crystal & symmetry & method & bare conduction-electron plasma energy E$_{p}$ [eV] & minimum Drude plasma frequency over polarization directions [eV] & first (lowest) plasmon energy [eV] & opaque-surface solar absorptance α$_{sol}$ [%] & T$_{vis}$ of a 10 nm film [%] & hyperbolic bandwidth [eV] \\
\hline
PdSb$_{2}$ & Pnnm & r²SCAN & 4.42 & 4.12 & 16.13 & 40 & 13 & 0.00 \\